DFT-r2SCAN predicts that Sc5YN6 (#10) has a volume of 12.0 Å³/atom.
DFT-PBE gives the neutral O self-interstitial in Cr2ZnO4 (#141) (28-atom cell) a net spin moment of the cell of 0.001 μB and a largest spin moment on one atom of 2.750 μB.